When a Si dangling bond (backed by three O) with added O near the interface of SiO2 on Si0.75Ge0.25(110) strained to Si (4.3 Å into the amorphous SiO2 from interface 2) is calculated with HISS (remark: one site in one model; one charge is only metastable; a lower structure may be missing; the same calculation in HSE06 missed its lab check), the E(0/-1) − EV, with EV of Si0.75Ge0.25 is -0.01 eV.